Simulation summary

At the GGA-PBEsol level, Ca2GaNbO6 in I4/m (remark: doubtful) shows a hole mass (harmonic mean over directions) of 2.159 m_e.

At the r²SCAN level, NaAgF2 in R-3m (remark: doubtful) shows a hole mass (harmonic mean over directions) of 1.455 m_e.

According to r²SCAN, CaTlAlS4 in Cmcm (remark: doubtful) has a hole mass (harmonic mean over directions) of 1.455 m_e.

At the r²SCAN+rVV10 level, PbCdTe2 in P3m1 shows a hole mass (harmonic mean over directions) of 0.612 m_e.

According to DFT-LDA, BaSrScSbO6 in F-43m has a hole mass (harmonic mean over directions) of 1.111 m_e, a shear modulus (Hill average) of 104.2 GPa, a Young's modulus (Hill average) of 259.1 GPa, a highest zone-centre vibration of the computed cell of 806.1 cm⁻¹, a Poisson's ratio (Hill average) of 0.244 and a longitudinal speed of sound in a polycrystal of 7.051 km/s.

According to r²SCAN+D4, MgHg2Zn3Se6 in P3m1 has a hole mass (harmonic mean over directions) of 0.284 m_e.

At the r²SCAN level, Cd2Mg3STe4 in R3m shows a hole mass (harmonic mean over directions) of 0.400 m_e.

According to rSCAN, Al2BPAs2 in P3m1 has a hole mass (harmonic mean over directions) of 0.262 m_e.

According to r²SCAN, Li2ZnBr3Cl in Cm (remark: doubtful) has a hole mass (harmonic mean over directions) of 1.743 m_e.

At the HLE16 level, Au2GeS3 in Cc (remark: doubtful) shows a hole mass (harmonic mean over directions) of 0.400 m_e.

At the TASK level, LiNbSeO6 in R3 shows a hole mass (harmonic mean over directions) of 2.787 m_e.

At the rev-vdW-DF2 level, NaBaCaAgBr6 in R3 shows a hole mass (harmonic mean over directions) of 2.356 m_e.

At the HSE level, CsHSe in Pm (remark: doubtful) shows a hole mass (harmonic mean over directions) of 0.878 m_e.

At the BEEF-vdW level, Cd5STe3Se in P1 shows a hole mass (harmonic mean over directions) of 0.164 m_e and an energy of mixing from Cd5STe4 and Cd5SSe4 in the I-4 structure of 3.984 meV/atom.

According to r²SCAN+SOC, RbCsAg3AuSb2 in Cm has a hole mass (harmonic mean over directions) of 0.353 m_e.

According to r²SCAN, lithium zinc phosphide (LiZnP) in P6_3mc has a hole mass (harmonic mean over directions) of 0.265 m_e.

At the SCAN+rVV10 level, AgNaSn2Br6 in R3 shows a hole mass (harmonic mean over directions) of 1.099 m_e.

At the r²SCAN level, ZnAgCl3 in P-31m (remark: doubtful) shows a hole mass (harmonic mean over directions) of 2.479 m_e.

According to MGGAC, TlVF6 in R-3m (remark: doubtful) has a hole mass (harmonic mean over directions) of 1.527 m_e.

At the r²SCAN level, Sr4SSe3 in P4/mmm shows a hole mass (harmonic mean over directions) of 0.496 m_e.

According to DFT-LDA, BAl4Sb5 in I-4 has a hole mass (harmonic mean over directions) of 0.178 m_e.

At the GGA-PBEsol level, K2CdBrCl3 in Cm (remark: doubtful) shows a hole mass (harmonic mean over directions) of 1.511 m_e.

According to GGA-PBEsol, InAlBP3 in Cm has a hole mass (harmonic mean over directions) of 0.274 m_e, a shear modulus (Hill average) of 53.90 GPa, a Young's modulus (Hill average) of 135.9 GPa, a Poisson's ratio (Hill average) of 0.260 and a Vickers hardness (empirical estimate) of 8.139 GPa.

According to mTASK, LaSnSbO6 in P312 (remark: doubtful) has a hole mass (harmonic mean over directions) of 2.556 m_e.

According to r²SCAN, FrCsPtH2 in Cmcm (remark: doubtful) has a hole mass (harmonic mean over directions) of 1.255 m_e.

At the DFT-LDA level, Cs2SrZn2S4 in C2/m (remark: doubtful) shows a hole mass (harmonic mean over directions) of 0.811 m_e.

According to DFT-LDA, ZrTi2Pd3Si3 in P3m1 has a hole mass (harmonic mean over directions) of 0.831 m_e.

At the EV93 level, CdMg2S2O in Cm shows a hole mass (harmonic mean over directions) of 0.644 m_e.

According to AM05, CsK2AsO4 in I-42m (remark: doubtful) has a hole mass (harmonic mean over directions) of 3.593 m_e.

According to LAK, InSbSSe2 in P3m1 has a hole mass (harmonic mean over directions) of 0.561 m_e.

According to r²SCAN, Sc2InYN4 in P2/m has a hole mass (harmonic mean over directions) of 0.443 m_e.

At the DFT-LDA level, Ba3PtO4 in I4/mmm (remark: doubtful) shows a hole mass (harmonic mean over directions) of 2.578 m_e.